r²SCAN run on Li solute at the Σ5(310)[001] STGB in fcc Cu, solute swapped for a Cu atom 1.6 Å from the plane of the boundary, one per 0.81 nm² of boundary area (remark: this method missed its lab check) finished: segregation energy from a substitutional site in bulk Cu (negative if bound) = -0.13 eV